DFT results

Crystal & Space group & Method & Refractive index at 589 nm for light polarized along a & b-axis refractive index at 589 nm & Refractive index at 589 nm for light polarized along c \\
\hline
CeSr$_3$S$_7$ & Imm2 & r2SCAN+rVV10 shifted to the HSE06 gap & 2.82 & 3.06 & 2.99 \\